DFT results

C adatom overlayer on Al/Ru-terminated RuAl(110), lateral cell area: 1.01 nm² | rev-vdW-DF2 (remark: not checked against measurements; the surface itself rearranges; at best metastable in rev-vdW-DF2) | mean formation energy per adsorbate (11.8 per nm², against CH4(g) and H2(g)): 2.50 eV
organosilicate glass (SiCOH) with CH3/Si = 1/3 (Si30C10O55H30 model), reaction Si-O + HCl → Si-Cl + H-O of one molecule with one Si-O bond, for one reaction site picked to give a low-energy product, where O joining 2 Si at 151° is displaced from Si bonded to 3 O and 1 C, breaking a 1.63 Å bond | r²SCAN+rVV10 (remark: the glass is a bond-switching model; rough, as the saddle's unstable mode wasn't resolved) | zero-point correction to the transition-state energy (relative to the free gas and the empty glass): 0.10 eV
hydrogenated amorphous silicon carbonitride (a-SiCN:H, 39 at.% H, Si36N22C28H54 cell), reaction Si-CH3 + CH3OH → Si-OCH3 + CH4 of one molecule with one Si-CH3 bond, at a typical Si–C linkage of 1.87 Å, target Si bonded to 1 N and 3 C, leaving C to 3 H and 1 Si, with Si–C–X angles of 111°, 111° and 112° | r²SCAN+rVV10 (remark: this method missed its lab check on reaction energies; the glass is a bond-switching model) | reaction energy (from the free gas and the empty glass, with the by-product removed to the gas, negative if favourable): -1.36 eV
GaN (wurtzite), La content 16.7% of cation sites, (0001) film, in-plane biaxial strain -2%, a single quasi-random Ga40La8N48 configuration | r²SCAN+rVV10 | density: 6.407 g/cm³ | effective polar phonon frequency (perpendicular to c): 472 cm-1 | effective polar phonon frequency (along c): 444 cm-1